| compound | space group | case | functional | remark | result |
|---|---|---|---|---|---|
| Fe11Si5 | Pm-3m | Cd substituting for Fe (next to 8 Fe), 1 in 22 | GGA-PBEsol | - | mean density of states in a window of roughly ±0.4 eV centred on EF 0.778 states/eV per atom; electron spin polarization in an energy window around EF 30.56 %; M_tot per cell 18.76 μ_B; maximum atom-resolved spin moment 2.533 μ_B |
| Bi₅S₈ | F4̄3m | neutral Bi self-interstitial (Biᵢ), 26-atom cell | HSE06 hybrid DFT | - | mean density of states in a window of roughly ±0.4 eV centred on EF 0.083 states/eV per atom |
| BaSbO₂Cl | Cmcm | (100) facet, 8.7 Å film | sX-LDA | - | calculated min. direct gap 2.268 eV |
| TiTa₃Nb₂Ge₃ | R3 | - | HSE06 hybrid DFT | - | ΔHf -0.04 eV/atom |
| 6H-ZnS | - | substitutional Sc impurity at the Zn site (ScZn) (site 2 of 3), 1 in 18 | PET-OMat-S+D3(BJ) (machine-learned potential) | - | substitution energy -1.26 eV |
| ZrTi₂SnS₈ | P2/m | - | PBEsol+DMFT | - | highest long-lived on-site d-electron moment in the paramagnetic (PM) phase 0.000 μ_B; maximum short-time (τ = 0) d-shell moment 1.422 μ_B |
| Ag₂SnSe₃ | Cmc2₁ | - | GGA-PBEsol | - | lowest q = 0 optical phonon frequency ν_opt (minus sign if imaginary) 21.87 1/cm |
| WC-type MoC | - | - | HSE03 | - | mean density of states in a window of roughly ±0.4 eV centred on EF 0.178 states/eV per atom |
| Hf3Rh2NiGa3 | P31m | - | vdW-DF3-opt1 | - | mean density of states in a window of roughly ±0.4 eV centred on EF 0.504 states/eV per atom |
| Ba3CaMg | Cmcm | (010) surface, 12.1 Å film | r2SCAN meta-GGA | - | average nearest-neighbour interatomic distance 3.934 Å; height difference between the highest and lowest nuclei in the film 9.131 Å; minimum atomic pair distance r_min 3.926 Å |
| Ta₅Ga₃ | I4/mcm | - | HSE06 hybrid DFT | - | calculated E_gap 0.00 eV |
| Fe3Ir | P4/mmm | - | DFT-LDA | - | mean density of states in a window of roughly ±0.4 eV centred on EF 0.990 states/eV per atom; electron spin polarization in an energy window around EF -7.49 %; maximum atom-resolved spin moment 2.568 μ_B |
| Ag₂HgGeTe₄ | I4̄ | neutral Hg vacancy (VHg), 32-atom cell, from the pure elements | GAM | - | ΔEf 1.16 eV |
| Ag₂TeI₆ | - | substitutional Bi impurity at the Te site (BiTe) in a sheet, 1 in 4 | r2SCAN meta-GGA | - | unit cell dimension a 7.458 Å; separation of the outermost nuclei along the surface normal 3.574 Å; average distance from the impurity site to the 6 nearest atoms 3.087 Å; relative change in area per atom -0.461 % |
| Y₃NiIn₃Sn₂ | P6̄2m | (101̄0) facet, 6.5 Å film | r2SCAN meta-GGA | - | mean density of states in a window of roughly ±0.2 eV centred on EF 0.496 states/eV per atom |
| Sc₂AlN₃ | - | (100) surface slab, about 11 Å thick ({211} on the underlying cubic axes), with Ga for the outermost Sc | DFT-LDA | doubtful | WF 5.06 eV |
| YNi₂Al₂ | I4/mmm | neutral antisite Al on the Ni sublattice (AlNi) (4-fold site), 30-atom cell, from the pure elements | GGA-PBEsol | - | ΔEf 0.41 eV |
| Rb₂CrH₅ | P4/mmm | substitutional Cd impurity at the Cr site (CdCr), 1 in 4 | rev-vdW-DF2 | not the ground state; doubtful: it includes the strain energy of another functional's geometry | substitution energy 1.10 eV |
| MgBe2N2 | P-3m1 | (10-11) surface, 6.8 Å film | r2SCAN meta-GGA | - | electron affinity (EA) 1.07 eV |
| Ba₃Pd₇In₂ | C2/m | substitutional Zn impurity at the In site (ZnIn), 1 in 6 | GGA-PBEsol | - | substitution energy -0.01 eV |
| Sc₂InN | Cmcm | - | AM05 | - | mean density of states in a window of roughly ±0.2 eV centred on EF 0.676 states/eV per atom |
| ZnCdAs8 | P-1 | - | MACE-MPA-0 (machine-learned potential) | - | volume per atom 23.6 A^3/atom |
| NiPt₃Ge₂ | Pmc2₁ | - | GGA-PBEsol | - | ΔHf -0.33 eV/atom |
| Pb₂Sn₄S₃Se₃ | P3̄m1 | - | r2SCAN meta-GGA | - | unit cell dimension a 4.214 Å; c 20.66 Å |